crystal	system	functional	remark	adsorption energy for molecular (undissociated) adsorption, negative if favourable [eV]
amorphous SiO2 with 4.1 OH per nm²	Si2Cl6 adsorbed on a full inhibitor layer of (dimethylamino)trimethylsilane (bound by SiMe3(NMe2) + H* → SiC3H9* + C2H7N; 2.8 per nm²), 1.45 nm² cell	HSE06-D3(BJ)//r2SCAN+rVV10	not checked against measurements; one patch of a glass that a learned potential made; the slab has a lower form	-0.64